Task: estimate the HSE06+BSE result for SrWO4 [#13] (uniaxially strained by +3% along [001]).
Answer: EB of the lowest-lying direct exciton 1.339 eV, photon energy of the first optically allowed exciton resonance 3.675 eV and refractive index at 589 nm including excitonic effects 2.087
Experiment gives unstrained SrWO4 (scheelite, I41/a) a refractive index of 1.8807 (single crystal, at 632.8 nm, along c, minimum deviation prism).

Q: What does G0W0+BSE give for C4H6Cl10Si4 [#2]?
A: The EB of the lowest-lying direct exciton is 1.653 eV, the photon energy of the first optically allowed exciton resonance is 6.247 eV and the refractive index at 589 nm including excitonic effects is 1.690.